DFT results

Nb3Si2 (space group P4/mbm, No. 127), point defect Zr_Nb (6-fold site), 1 of 18 replaced
functional: HSE06
substitution energy: -0.47 eV

ordered Ga0.8Al0.2Sb (space group Cm, No. 8), neutral point defect V_Sb (site 4 of 5), 30-atom simulation cell, with respect to the elemental phases
functional: WC
remark: doubtful: it includes the strain energy of another functional's geometry
formation enthalpy: 2.62 eV

In4TeSe2S (space group Pm, No. 6), point defect Pb_In (site 4 of 8), 1 of 16 replaced
functional: HSE06+D3(BJ)
substitution energy: 1.55 eV

AgCd2GaTe4 (space group I-42m), Ge substituting for Ga, 1 in 4
functional: HSE06
calculated largest spacing between adjacent energy levels near the Fermi level: 0.646 eV
calculated HOMO-LUMO gap: 0.000 eV

CsKSnF6 (space group P3m1, No. 156)
functional: PBEsol
Hill shear modulus: 7.71 GPa
Hill Young's modulus EH: 20.86 GPa
maximum zone-centre phonon frequency ω_max of the modelled cell: 540.7 cm⁻¹
Poisson's ratio (Voigt–Reuss–Hill average): 0.353
speed of sound (longitudinal, polycrystalline): 2.822 km/s

Ni2TlSe2 (space group I4/mmm, No. 139), neutral point defect Se_Tl, 25-atom simulation cell, with respect to the elemental phases
functional: LDA
remark: doubtful: it includes the strain energy of another functional's geometry
formation enthalpy: 1.18 eV

Ba2LaZrO6 (space group C2/m, No. 12), neutral point defect V_Ba, 30 atoms per supercell
functional: WC
remark: doubtful: the cells may differ in a second way, such as a distortion that only some of them made, so their differences needn't come from the stated change
DOS within ~0.4 eV of EF: 0.857 states/eV per atom

Pt2PdCu3 (space group P4/mmm, No. 123), neutral point defect V_Cu (next to 4 Cu, 4 Pd and 4 Pt), 54-atom simulation cell, with respect to the elemental phases
functional: MACE-MPA-0 (machine-learned potential)
formation enthalpy: 1.37 eV